We ran HSE12s on RuCu3Al4 (P4/mmm) and found that its computed bandgap is 0.00 eV.
When BeSiSb<sub>2</sub> (Pmm2, orthorhombic) is calculated with HSE06 hybrid DFT, the computed bandgap is 0.40 eV.
When PbSi<sub>5</sub>C<sub>3</sub>Ge<sub>3</sub> (P3m1, trigonal) (with the lattice vectors of SnSi<sub>5</sub>C<sub>3</sub>Ge<sub>3</sub>) is calculated with GGA-PBEsol, the computed bandgap is 0.00 eV.
We ran mBEEF on CsTaI<sub>6</sub> (C2/m, monoclinic) and found that its computed bandgap is 1.36 eV.
We ran HSE06 hybrid DFT on Nb<sub>3</sub>W<sub>3</sub>Mo<sub>2</sub> (Cmm2, orthorhombic) (+3% strain along [100], no Poisson relaxation) and found that its computed bandgap is 0.00 eV.
When KTlMnSnI6 (R3) (on the lattice of TlAgMnSnI6) is calculated with RS-DDH, the computed bandgap is 2.23 eV.
When ZrCrAs (Pnma, orthorhombic) is calculated with DFT-LDA, the computed bandgap is 0.00 eV.
We ran GGA-PBEsol on Pd2AlSn (P21/c) (-1.6% uniaxial strain along [001]) and found that its computed bandgap is 0.00 eV.
We ran vdW-DF-cx on Al2Ge2O7 (P43212) and found that its computed bandgap is 3.48 eV.
When CH<sub>4</sub>N<sub>2</sub>Te (P2<sub>1</sub>/c, monoclinic) is calculated with SCAN0, the computed bandgap is 5.03 eV.
We ran SCAN+rVV10 on an atomically thin sheet of Ge<sub>2</sub>S<sub>3</sub>Te and found that its computed bandgap is 0.00 eV.
When Ti2Cu3 (I4/mmm) (+1% biaxial strain in the (001) plane) is calculated with HISS, the computed bandgap is 0.00 eV.
When Na<sub>3</sub>VTe<sub>4</sub> (I-43m, cubic) is calculated with GW (G0W0 from r2SCAN), the computed bandgap is 1.11 eV.
When TaNb2W4Mo (R-3m) is calculated with HSE06 hybrid DFT, the computed bandgap is 0.00 eV.
We ran MS-PBEl on Hg<sub>2</sub>Sn<sub>2</sub>AsSb<sub>3</sub> (P1, triclinic) and found that its computed bandgap is 0.00 eV.
We ran HSE12s on Fe<sub>7</sub>Co (I4/mmm, tetragonal) and found that its computed bandgap is 0.00 eV.